Computed values

compound & case & functional & result \\
\hline
fifth transition state in the aqueous cleavage of the Si-O bond of SiF3-OAs(OH)2 (a cluster model of arsenic-doped oxide) by HF & 3 further explicit waters, etchant at 1 mol/L, associative path; at this point: Si-O breaks & ωB97M-V/SMD//B3LYP-D4 & Si-O Wiberg bond order (bond to the leaving group) 0.09; intrinsic atomic orbital charge on the central Si 2.03 e; intrinsic atomic orbital charge on the leaving O -0.81 e \\
the fourth transition state in the aqueous cleavage of the Si-O bond of SiF3-OSi(OH)2F (a cluster model of SiO2) by water & 3 further explicit waters, in pure water, associative path; at this point: Si-O breaks & ωB97M-V/SMD//B3LYP-D4 & Si-O Wiberg bond order (bond to the leaving group) 0.25; intrinsic atomic orbital charge on the central Si 2.06 e; intrinsic atomic orbital charge on the leaving O -0.89 e \\
first transition state in the aqueous cleavage of the Si-O bond of SiH2(OSiH3)-OSiH3 (a cluster model of hydrogen silsesquioxane) by H3PO4 & 3 further explicit waters, etchant at 1 mol/L, associative path; at this point: Si-O forms & ωB97M-V/SMD//B3LYP-D4 & Si-O Wiberg bond order (bond to the leaving group) 0.67; intrinsic atomic orbital charge on the central Si 1.34 e; intrinsic atomic orbital charge on the leaving O -1.00 e; Si-O Wiberg bond order (forming bond) 0.25 \\
intermediate in the aqueous cleavage of the Si-O bond of Si(OH)F2-OH by water & 3 further explicit waters, in pure water, associative path; at this point: adduct & ωB97M-V/SMD//B3LYP-D4 & Si-O Wiberg bond order (bond to the leaving group) 0.73; intrinsic atomic orbital charge on the central Si 1.98 e; intrinsic atomic orbital charge on the leaving O -0.92 e \\
second transition state in the aqueous cleavage of the Si-O bond of Si(OSiH3)2(CH3)-OSiH3 (a cluster model of a low-k organosilicate) by OH⁻ with N(CH3)4⁺ & 3 further explicit waters, etchant at 1 mol/L, its parts already together, associative path; at this point: Si-O breaks & ωB97M-V/SMD//B3LYP-D4 & Si-O Wiberg bond order (bond to the leaving group) 0.21; intrinsic atomic orbital charge on the central Si 1.76 e; intrinsic atomic orbital charge on the leaving O -1.02 e \\
transition state 3 in the aqueous-phase Si–O scission of the SiO$_2$ model cluster Si(OH)$_3$-OSi(OSiH$_3$)$_3$ by HF & 3 further explicit waters, etchant at 1 mol/L, associative path; at this point: Si-O breaks and H transfer & ωB97M-V/SMD//B3LYP-D4 & Si-O Wiberg bond order (bond to the leaving group) 0.38; intrinsic atomic orbital charge on the central Si 1.91 e; intrinsic atomic orbital charge on the leaving O -0.92 e \\
the first intermediate in the aqueous cleavage of the Si-O bond of Si(OH)3-OB(OH)3⁻ (a cluster model of borosilicate glass) by water & 3 further explicit waters, in pure water, associative path; at this point: adduct & ωB97M-V/SMD//B3LYP-D4 & Si-O Wiberg bond order (bond to the leaving group) 0.69; intrinsic atomic orbital charge on the central Si 1.85 e; intrinsic atomic orbital charge on the leaving O -0.91 e \\
first transition state in the aqueous cleavage of the Si-O bond of Si(OH)F2-OSiH3 (a cluster model of SiO2) by water (helped by acetic acid) & 3 further explicit waters, etchant at 1 mol/L, associative path; at this point: Si-O forms & ωB97M-V/SMD//B3LYP-D4 & Si-O Wiberg bond order (bond to the leaving group) 0.74; intrinsic atomic orbital charge on the central Si 2.00 e; intrinsic atomic orbital charge on the leaving O -1.02 e; Si-O Wiberg bond order (forming bond) 0.22 \\
first intermediate in the aqueous cleavage of the Si-O bond of SiF3-OSiH3 (a cluster model of SiO2) by water (helped by NH3) & 3 further explicit waters, etchant at 1 mol/L, associative path; at this point: adduct & ωB97M-V/SMD//B3LYP-D4 & Si-O Wiberg bond order (bond to the leaving group) 0.70; intrinsic atomic orbital charge on the central Si 2.02 e; intrinsic atomic orbital charge on the leaving O -1.03 e \\
the second transition state in the aqueous cleavage of the Si-O bond of Si(OH)F2-OSiH3 (a cluster model of SiO2) by HO2⁻ (keeping its O-O bond) & 3 further explicit waters, etchant at 1 mol/L, associative path; at this point: Si-O forms & ωB97M-V/SMD//B3LYP-D4 & Si-O Wiberg bond order (bond to the leaving group) 0.64; intrinsic atomic orbital charge on the central Si 1.92 e; intrinsic atomic orbital charge on the leaving O -1.03 e; Si-O Wiberg bond order (forming bond) 0.14 \\
second transition state in the aqueous cleavage of the Si-O bond of Si(OH)F2-OH by HF2⁻ & 3 further explicit waters, etchant at 1 mol/L, associative path; at this point: Si-O forms and H transfer & ωB97M-V/SMD//B3LYP-D4 & Si-O Wiberg bond order (bond to the leaving group) 0.56; intrinsic atomic orbital charge on the central Si 2.00 e; intrinsic atomic orbital charge on the leaving O -0.82 e; Si-O Wiberg bond order (forming bond) 0.07 \\
the first transition state in the aqueous cleavage of the Si-O bond of Si(CH3)(OH)2-OSiH3 (a cluster model of a low-k organosilicate) by NH2OH (by its O) & 3 further explicit waters, etchant at 1 mol/L, associative path; at this point: Si-O forms & ωB97M-V/SMD//B3LYP-D4 & Si-O Wiberg bond order (bond to the leaving group) 0.62; intrinsic atomic orbital charge on the central Si 1.79 e; intrinsic atomic orbital charge on the leaving O -1.03 e; Si-O Wiberg bond order (forming bond) 0.23 \\